Q: What does DFT-PBE give for zirconium tantalum niobium nitride (ZrTa$_{3}$Nb$_{4}$N$_{8}$) in No. 156 (under 12 GPa pressure)?
A: The volume per atom is 10.5 Å³ per atom.

Q: What does RPBE give for Ta2S5 in Pbam?
A: The m$_{e}$* is 0.40 m_e.